Simulation summary

[r²SCAN] ordered Hf₀.₂Zr₀.₈C (No. 139), (001) facet: work function = 4.04 eV
[HSE06] PaVO₅ (No. 15): maximum directional lattice thermal conductivity κ_lat at T = 300 K (BTE with HSE06 force constants) = 3.42 W/mK, ratio of polycrystalline to single-crystal lattice thermal conductivity for 50 nm grains at 300 K in HSE06 = 73.7 %
[HSE06] Mg2CdZnS4 (Pmn21): calculated smallest direct band-gap energy E_g,dir = 3.60 eV
[r²SCAN] Ca4Ir6O19 (I23): average volume per atom = 12.9 Å^3/atom
[r²SCAN] Sc₅O₂ (No. 15): shear modulus μ = 64 GPa, Young modulus = 160 GPa
[r2SCAN+rVV10] Zn₃SeS₂ (No. 43): formation energy per atom = -0.92 eV atom⁻¹
[Boltzmann equation in r2SCAN] CuIn3P2Te2 (P-4m2): fraction of the phonon thermal conductivity carried by interband tunneling at 300 K (r2SCAN BTE) = 0.41 %, max/min LTC anisotropy at 300 K (DFT-r2SCAN + BTE) = 1.67, lattice thermal conductivity along the least conductive direction at 300 K (BTE, r2SCAN) = 7.76 W/mK, ⟨Γ/ω⟩ (phonon BTE, r2SCAN, 300 K) = 0.74 %, lattice thermal conductivity (κ_xx + κ_yy + κ_zz)/3 at 300 K in r2SCAN = 11.23 W/mK
[r²SCAN] Zr2PS (R3m), (01-12) surface: specific surface energy = 1.03 J/m^2
[r²SCAN] Ba4Lu6O13 (Iba2): total magnetic moment per atom = 0.00 Bohr magnetons per atom
[r²SCAN] B2 PdIn: electrical resistivity due to phonon scattering at 300 K in the direction of highest conductivity (r²SCAN plus any spin-orbit coupling correction) = 10.34 μΩ cm
[r²SCAN] Y4HfN5 (C2/m): calculated band gap = 0.00 eV
[r2SCAN+DMFT at 600 K with a fixed double counting, paramagnetic, from the conductivity under 0.5 eV] Mn2Co3Al (Cmmm): ħω_p (DMFT, σ(ω) integrated from 0 to 0.5 eV) = 3.68 eV
[r²SCAN] Sc₃NbO (No. 221): calculated band gap = 0.00 eV
[r2SCAN+rVV10] Li₅AsSe₄Br₂ (No. 38): average volume per atom = 22.2 Å^3/atom
[r²SCAN] Ni3RhAl4 (P4/mmm), (104) surface, no spin: work function = 4.87 eV
[Ziman's formula (on r2SCAN's electron-phonon coupling, with PBEsol's spin-orbit correction)] CaTh₄As₅ (No. 71): phonon-limited TCR at 300 K (r2SCAN, including any SOC correction) = 0.351 % per K
[Eliashberg theory (on r2SCAN's linear response, with PBEsol's spin-orbit correction)] mitrofanovite Pt₃Te₄ (No. 166): electronic heat capacity coefficient calculated with r2SCAN, after any correction for spin-orbit interaction = 7.06 mJ/(mol K²), anisotropic Migdal–Eliashberg critical temperature T_c (r²SCAN, SOC-corrected where applicable) = 0.0 K, EPC constant λ (r2SCAN, SOC-corrected where applicable) = 0.31, T_c from the isotropic Eliashberg equations using r2SCAN with any SOC correction applied = 0.0 K, electron–phonon coupling constant times mean square phonon energy = 51.6 meV², ω_log (r2SCAN, with any SOC correction) = 10.0 meV
[HSE06] CdAlSbS (Pmn21): calculated smallest direct band-gap energy E_g,dir = 1.42 eV
[r²SCAN] YCu₂Si₂ (No. 129): TDDFT absorption depth at 30.4 nm = 20.7 nm, TDDFT absorption depth at 58.4 nm = 25.8 nm, reflectance at a wavelength of 30.4 nm from time-dependent density functional theory = 1.08 %, reflectance at a wavelength of 58.4 nm from time-dependent density functional theory = 4 %
[r2SCAN+U] Ni₂FeTi₃(PO₄)₆ (No. 146): r2SCAN+U BTE phonon MFP at 50% thermal conductivity accumulation at 300 K = 41.9 nm, r2SCAN+U BTE 4ph share of heat-carrying phonon scattering at T = 300 K = 11.2 %
[r²SCAN] TmCo₃Be₂ (No. 191) (remark: 4f moments left out): maximum on-site magnetic moment = 1.49 μ_B, μ_0M = 0.56 T, abs(P(E_F)) = 22 %, ferromagnetic stabilization energy relative to the lowest competing magnetic order = 30 meV per magnetic atom
[the spin-polarised Bethe-Salpeter equation (on G0W0's levels from HSE06)] Mg₄VO₅ (No. 87): lowest d-d exciton energy (BSE) = 1.34 eV
[r2SCAN with the coupling to phonons] Sc₄SiS₂ (No. 36), spin-orbit: if heavy: electronic heat capacity coefficient calculated with r2SCAN, after any correction for spin-orbit interaction = 14.86 mJ/(mol K²)
[HSE06] ordered Mg₀.₇₅Zn₀.₂₅O (No. 221): calculated smallest direct band-gap energy E_g,dir = 5.29 eV, crystallographic density D_x = 4.46 g/cc, energy above the convex hull of competing phases = 30 meV/atom
[r²SCAN] Pb₂Ti₃O₈ (No. 8): average volume per atom = 12.2 Å^3/atom
[r²SCAN] In₂AlN₃ (No. 186): highest piezoelectric coupling k² for thickness-longitudinal vibration = 2.9 %, highest longitudinal piezoelectric charge constant = 5.0 pC/N, highest longitudinal piezoelectric stress constant = 0.96 C m⁻², maximum e31,f = 0.86 C m⁻², g_33,max = 46.7 mV m/N, maximum energy harvesting figure of merit e31,f²/ε = 7.2 GPa
[r2SCAN+rVV10] B2 ScCu: total magnetic moment per atom = 0.00 Bohr magnetons per atom
[PBEsol] NiGaSn (F-43m): formation energy per atom = -0.29 eV atom⁻¹
[r²SCAN] GdScGe (I4/mmm): crystallographic density D_x = 6.45 g/cc, energy above the convex hull of competing phases = 21 meV/atom, cohesive energy (E_coh) = 4.82 eV atom⁻¹, electronic DOS g(E_F) = 0.44 per eV per atom
[r2SCAN+rVV10] YSi₃ (No. 139): crystallographic density D_x = 4.10 g/cc, energy above the convex hull of competing phases = 146 meV/atom, cohesive energy (E_coh) = 5.05 eV atom⁻¹, electronic DOS g(E_F) = 0.34 per eV per atom
[r2SCAN+rVV10] BaBS₃ (No. 1): dimensionless Fröhlich parameter α (electrons) = 3.33, large-polaron binding energy E_p (electrons) = 77.2 meV, effective mass of the large electron polaron = 2.522 m0, Fröhlich polaron coupling constant α_h of valence-band holes = 4.12, Fröhlich polaron binding energy for holes = 98.91 meV, average LO phonon energy = 22 meV
[r²SCAN] Ti₂ZnAl (No. 123), (102) facet: work function = 4.36 eV